crystal, system, functional, remark, "H binding energy, positive when bound, referenced to 2 separate H_i 5.2 Å into a-Al2O3, E_F at the VBM of a-InGaZnO4 [eV]", "binding energy relative to 2 separated H interstitials 5.2 Å deep in amorphous Al2O3 (positive for binding), with the Fermi level at the a-InGaZnO4 midgap [eV]", "binding energy, positive = bound, referenced to 2 separate H interstitial atoms 5.2 Å into the amorphous Al2O3, at E_F = E_C(a-InGaZnO4) [eV]"
V_O with 2 added H near the a-Al2O3/a-InGaZnO4 interface, 1.2 Å into the amorphous Al2O3 from interface 1, r²SCAN, one site in one model; includes a wider rearrangement of the stack; a lower structure may be missing; the passivant doesn't stay bonded at the defect; an unsure charge correction; not checked against measurements, -0.51, -0.51, -0.51